Calculated properties

We ran r²SCAN + SOC on A15 AlMo<sub>3</sub> (space group Pm-3n) (remark: not checked against measurements) and found that its areal ballistic conductance for transport normal to the (001) plane is 0.561 ×10¹⁵ S/m², its areal ballistic conductance for transport normal to the (110) plane is 0.491 ×10¹⁵ S/m², its areal ballistic conductance for transport normal to the (111) plane is 0.501 ×10¹⁵ S/m² and its direction-averaged specific Sharvin conductance is 0.518 ×10¹⁵ S/m².
We ran GGA-PBEsol on Zr3O (space group R32) (r2SCAN structure) and found that its areal ballistic conductance for transport normal to the (0001) plane is 0.262 ×10¹⁵ S/m², its areal ballistic conductance for transport normal to the (10-10) plane is 0.163 ×10¹⁵ S/m², its areal ballistic conductance for transport normal to the (11-20) plane is 0.162 ×10¹⁵ S/m² and its areal ballistic conductance for transport normal to the (10-11) plane is 0.166 ×10¹⁵ S/m².
We ran r²SCAN on BaPtIn2 (space group Cmcm) (r2SCAN structure, axes a < c < b) and found that its areal ballistic conductance for transport normal to the (111) plane is 0.340 ×10¹⁵ S/m².
We ran HSE06 on C15 Laves phase Pd<sub>2</sub>Ba (space group Fd-3m) (r2SCAN lattice parameters and atomic positions) and found that its areal ballistic conductance for transport normal to the (001) plane is 0.134 ×10¹⁵ S/m², its areal ballistic conductance for transport normal to the (110) plane is 0.136 ×10¹⁵ S/m² and its areal ballistic conductance for transport normal to the (111) plane is 0.142 ×10¹⁵ S/m².
We ran GGA-PBEsol on MoSi2-type CuHf<sub>2</sub> (space group I4/mmm) (r2SCAN lattice parameters and atomic positions) and found that its areal ballistic conductance for transport normal to the (001) plane is 0.353 ×10¹⁵ S/m², its areal ballistic conductance for transport normal to the (100) plane is 0.471 ×10¹⁵ S/m², its areal ballistic conductance for transport normal to the (110) plane is 0.459 ×10¹⁵ S/m², its areal ballistic conductance for transport normal to the (101) plane is 0.462 ×10¹⁵ S/m² and its areal ballistic conductance for transport normal to the (111) plane is 0.458 ×10¹⁵ S/m².
We ran HSE06 on Y3In5 (space group Cmcm) (r2SCAN structure, axes b < a < c) and found that its areal ballistic conductance for transport normal to the (001) plane is 0.323 ×10¹⁵ S/m², its areal ballistic conductance for transport normal to the (100) plane is 0.343 ×10¹⁵ S/m², its areal ballistic conductance for transport normal to the (010) plane is 0.258 ×10¹⁵ S/m², its areal ballistic conductance for transport normal to the (110) plane is 0.295 ×10¹⁵ S/m², its areal ballistic conductance for transport normal to the (101) plane is 0.321 ×10¹⁵ S/m² and its areal ballistic conductance for transport normal to the (011) plane is 0.294 ×10¹⁵ S/m².
We ran HSE06 on Ni<sub>13</sub>Lu<sub>4</sub>C<sub>4</sub> (space group Cmmm) (DFT-r2SCAN optimised structure, c<sub>0</sub> < a<sub>0</sub> < b<sub>0</sub>) and found that its areal ballistic conductance for transport normal to the (111) plane is 0.252 ×10¹⁵ S/m².
When B33 NiHf (space group Cmcm) (r²SCAN geometry, a < c < b setting) is calculated with r²SCAN + SOC, the areal ballistic conductance for transport normal to the (001) plane is 0.428 ×10¹⁵ S/m², the areal ballistic conductance for transport normal to the (100) plane is 0.581 ×10¹⁵ S/m², the areal ballistic conductance for transport normal to the (010) plane is 0.497 ×10¹⁵ S/m², the areal ballistic conductance for transport normal to the (110) plane is 0.576 ×10¹⁵ S/m², the areal ballistic conductance for transport normal to the (101) plane is 0.567 ×10¹⁵ S/m² and the areal ballistic conductance for transport normal to the (011) plane is 0.446 ×10¹⁵ S/m².